{"formula": "monoclinic BaSrCuO₃", "sg": "#15", "xc": "r2SCAN meta-GGA", "formation enthalpy [eV/atom]": -2.25}
{"formula": "LaFBrI", "sg": "R3m", "case": "Cl substituting for I, 1 in 7", "xc": "optB88-vdW", "remark": "doubtful: it includes the strain energy of another functional's geometry", "ΔE_sub [eV]": -0.73}
{"formula": "rhombohedral RuPt (11-20) surface", "sg": "#166", "case": "t_film = 8.1 Å", "xc": "MS-PBEl", "remark": "doubtful: it includes the strain energy of another functional's geometry", "surface energy per unit area [J/m2]": 2.61}
{"formula": "tetragonal Sr₂BaBN₃", "sg": "#123", "xc": "HSE06 hybrid DFT", "threshold energy for strong absorption (10 per micrometer) [eV]": 2.708, "reflectivity R(λ = 589 nm) [%]": 17.63, "index of refraction n for 589 nm light": 2.398, "extinction coefficient at 589 nm": 0.314, "index of refraction n for 193 nm light": 2.070, "extinction coefficient at 193 nm": 0.759}